Simulation summary

Task: estimate the r2SCAN result for a neutral monovacancy (site 3 of 4) in Al (space group P31m, no. 157) (periodic cell with 54 atoms).
Answer: density of electronic states g(E) within roughly 0.4 eV on either side of the Fermi level 0.426 states/eV per atom

Q: What does BLYP give for Ti5Co3 (space group P63/mcm, no. 193)?
A: The density of electronic states g(E) within roughly 0.4 eV on either side of the Fermi level is 1.210 states/eV per atom.